Q: What does r²SCAN+rVV10 give for polar orthorhombic (Pca21) ZrO2 with Bi on 12.5% of the cation sites and compensating vacancies on 3.12% of the O sites (stress-free, one quasi-random Zr28Bi4O62 cell) (remark: not checked against measurements; uncertain, as one strain is very soft)?
A: The Hill-averaged bulk modulus is 166 GPa and the modulus of rigidity (Hill average) is 78 GPa.

Task: estimate the PBEsol ΔSCF on r²SCAN+rVV10 geometries result for a C atom (in C4H10Ga; bonded to 2 H, C and Ga, and to Mo of the surface) of reacted GaEt3 (split into C4H10Ga (on Mo) and C2H5 (on Mo)) on clean Mo(110) surface (areal coverage of 0.89 per square nanometer) (remark: its lab check passed, but had no case like this; other products may be lower).
Answer: binding energy of the C 1s photoemission line (zero at the Fermi level, calibrated using one measured line) 283.83 eV

Q: What does r²SCAN give for a freestanding nanowire (growth direction [100], diameter 0.78 nm) of zirconium(III) nitride (ZrN) in Fm-3m, #225 (wire stoichiometry Zr9N9, 18 atoms in the 1D unit cell)?
A: The broken-bond fraction of the ideal bulk-truncated structure (bulk bonds ≤ 2.75 Å) is 22 % and the ratio of undercoordinated to total atoms Nuc/N_tot for the ideal bulk truncation is 89 %.

Q: What does rev-vdW-DF2 give for the cyclo[C(C)CCHCHCH](a) → CCHCHCHCC(a) step on an Al3Sc(111) slab with mixed Al–Sc termination (remark: not checked against measurements)?
A: The reaction energy with each species adsorbed separately is 0.57 eV.

Q: What does optB88-vdW//rev-vdW-DF2 give for the SiHCl/W(110) adsorption system (remark: the same calculation in rev-vdW-DF2 missed its lab check; some starts fell apart, so it may be short-lived)?
A: The formation energy (gas-phase references: SiH4, HCl, H2) is -2.69 eV.

Task: estimate the PBEsol on r²SCAN geometries result for interstitial Si in W2C in P-31m (remark: not checked against measurements).
Answer: impurity formation energy of Si with μ_Si = E_bulk(Si) 3.87 eV

Task: estimate the r²SCAN result for the 16 O atoms (those within 4 Å of the defect) at an O vacancy holding one H (charge -1; as H on metal; the missing O was bonded to 1 Ga and 2 Zn; nearest metals Zn at 1.3 Å, Zn at 1.6 Å, Ga at 1.7 Å, In at 3.1 Å and Zn at 3.5 Å) in amorphous InGaZnO4 with a low mass density of 5.24 g cm⁻³ (remark: not checked against measurements; a learned potential made the glass; metals trap two of the electrons, and in HSE06 such forms are almost never as stable as charge +1; without the cell's charged background, about 0.2 eV higher per unit of positive charge).
Answer: mean initial-state chemical shift in O 1s binding energy with respect to the same sites in the defect-free host -0.08 eV

Q: What does LAK on r²SCAN geometries give for a Zn atom (bonded to 4 O; 2.40 Å from the defect) at an O vacancy (charge +2; the missing O was bonded to 1 Ga and 3 Zn; nearest metals Ga at 2.1 Å, Zn at 2.4 Å, Zn at 2.4 Å, Zn at 2.6 Å and Zn at 2.9 Å) in amorphous In-Ga-Zn oxide (In:Ga:Zn = 1:3:6) (remark: such values missed their lab check; a learned potential made the glass; includes a lasting rearrangement of the glass)?
A: The QCC C_Q for Zn-67 is 25.0 MHz.

Q: What does PBEsol ΔSCF on r²SCAN+rVV10 geometries give for a surface Ti atom (bonded to 5 N and H; 0.1 Å below the adsorbate-free surface's top heavy atom) beside intact adsorbed SiHCl3 on clean TiN(100) surface (areal coverage of 0.86 per square nanometer) (remark: its lab check passed, but had no case like this; at best metastable, as a reacted form is lower)?
A: The ΔEB(Ti 2p3/2) relative to the substrate line is -0.04 eV.

Task: estimate the r²SCAN+rVV10 result for AlN in the NaCl (B1) structure containing 12.5% calcium and 12.5% zirconium on the metal sites (cell and ions relaxed to zero stress, single Al36Ca6Zr6N48 SQS cell) (remark: this method missed its lab check).
Answer: relative energy (wurtzite phase = 0) 253.2 meV per formula unit

Q: What does ωB97M-V/SMD//B3LYP-D4 give for the second transition state in the aqueous cleavage of the Si-H bond of Si(GeH3)2F-H (a cluster model of SiGe) by F⁻ (3 further explicit waters, etchant at 1 mol/L, associative path; at this point: Si-H breaks and H transfer)?
A: The Si-H Wiberg bond order (bond to the leaving group) is 0.17, the net atomic charge of the silicon centre from intrinsic atomic orbitals is 1.15 e and the intrinsic atomic orbital (IAO) charge of the departing hydrogen is -0.26 e.

Task: estimate the HSE result for an O atom (bonded to 1 Si at 1.62 Å and 2 Hf at 2.08 to 2.28 Å; 0.5 Å into the amorphous SiO2 from the SiO2/Hf0.5Zr0.5O2 interface nearest the channel's lower face) in a stack of Hf0.5Zr0.5O2/SiO2 on Si(001) (remark: one small model of the interface).
Answer: ground-state intrinsic atomic orbital (IAO) charge on the oxygen atom -0.85 e